{"compound": "a regular As-As bond with added N near the interface of Al2O3 on As-terminated In0.5Ga0.5As(001)", "system": "1.2 Å into the In0.5Ga0.5As from interface 1, the upper As-terminated (001) face of In0.5Ga0.5As against Al2O3", "method": "hybrid DFT (HSE06)", "remark": "one site in one model; shallow levels aren't counted; includes a wider rearrangement of the stack", "stable charge with the Fermi level at the VBM of In0.5Ga0.5As [e]": 1, "stable charge with the Fermi level at the CBM of In0.5Ga0.5As [e]": -1}